Computed values

CuAgGa2Br8 [C2], 6 GPa by r²SCAN -> volume strain εV -22.77 %
Mg2OS [Pmmn] by vdW-DF2 -> mean atomic volume 14.9 Å^3/atom
CO2 [Pna2_1] by PBEsol+D3(BJ) -> calculated VBM–CBM gap 7.34 eV
HfMo5Ge2 [P-4m2] by PBEsol -> mean atomic volume 15.3 Å^3/atom
HfSn2O6 [P-31m], +2.4% [0001] uniaxial strain, lateral dimensions fixed by N12 (remark: without LO-TO splitting) -> highest optical phonon frequency at Γ 692 cm⁻¹
ordered Sn0.5Si0.125Ge0.375 [Pmm2] by r²SCAN -> N(E) within ~0.2 eV of EF 0.066 states/eV per atom
SrLaCuGa [F-43m] by r²SCAN -> E_form -0.26 eV per atom
RbCdYF6 [P312] by PET-MAD-S 1.6 (machine-learned potential) -> E_form -3.44 eV per atom